According to N12, BaSr4Nb4O15 (space group #156) (remark: doubtful: it includes the strain energy of another functional's geometry) has an enthalpy of formation of -2.89 eV atom⁻¹.
According to vdW-DF2, HfTaW2Si2 (space group Fmm2) (remark: doubtful: it includes the strain energy of another functional's geometry) has an enthalpy of formation of -0.09 eV atom⁻¹.
At the r²SCAN+SOC level, CaPdPtGe2 (space group #119) shows an enthalpy of formation of -0.76 eV atom⁻¹.
According to GGA-PBEsol, HfTa2SiGe (space group Pmc21) has an enthalpy of formation of -0.60 eV atom⁻¹.
At the MS1 level, Rb2KCu3As2 (space group #166) shows an enthalpy of formation of -0.27 eV atom⁻¹.
At the r²SCAN-L level, Pt4CoCuAl6 (space group I4/mmm) (remark: doubtful: it includes the strain energy of another functional's geometry) shows an enthalpy of formation of -0.72 eV atom⁻¹.
At the GGA-PBEsol level, Au5In2Sb2 (space group #164) shows an enthalpy of formation of -0.06 eV atom⁻¹.
According to HSE, NbRuP (space group #62) (remark: doubtful: it includes the strain energy of another functional's geometry) has an enthalpy of formation of -1.07 eV atom⁻¹.
At the SevenNet-l3i5+D3(BJ) (machine-learned potential) level, a 2D sheet of Ca2PbBr6 (space group #12) (1L) shows an enthalpy of formation of -1.84 eV atom⁻¹.
At the GGA-PBEsol level, Sr12Si3GeO4 (space group Pm) shows an enthalpy of formation of -1.41 eV atom⁻¹.
According to r²SCAN+D3(BJ), SnGe3S4Se2Te2 (space group #8) has an enthalpy of formation of -0.19 eV atom⁻¹.
At the AM05 level, Sc6Ru5 (space group #71) (remark: doubtful: it includes the strain energy of another functional's geometry) shows an enthalpy of formation of -0.38 eV atom⁻¹.
According to HSE, Ba4Mg3Cd (space group Im-3m) has an enthalpy of formation of -0.13 eV atom⁻¹.
According to GGA-PBEsol, MgIn2Ru3Co6C3 (space group #12) has an enthalpy of formation of -0.03 eV atom⁻¹.
According to DFT-LDA, InGeTe3 (space group #148) (remark: doubtful: it includes the strain energy of another functional's geometry) has an enthalpy of formation of -0.14 eV atom⁻¹.
According to GGA-PBEsol, FeMoCo16 (space group #12) has an enthalpy of formation of 0.04 eV atom⁻¹.